compound	space group	case	functional	remark	net magnetic moment μ [μB per atom]
cubic VBaO3	-	ε_[111] = +1.5%, uniaxial	LAK	doubtful	0.20
Al2Rh4FeAg	P4/mmm	-	r²SCAN+rVV10	-	0.60
Mn3Al2Si	Cmmm	-	r²SCAN+rVV10	-	1.24
Al3MnY3SiGe	P-6	antiferromagnetic order between adjacent (10-10) planes	HSE06 hybrid DFT	-	0.00